crystal, theory, remark, result
RuO2(110) deposited on RuSb2(010), r²SCAN+rVV10 with HSE06 band edges, this method failed a lab check: a barrier's change between two metals on one substrate, electron barrier -0.12 eV; hole barrier 0.64 eV
a-Ba0.7Al0.3O1.15 on GaN, r²SCAN with hybrid band edges, a learned potential made the glass; this method failed a lab check: barrier for electrons, electron barrier 1.307 eV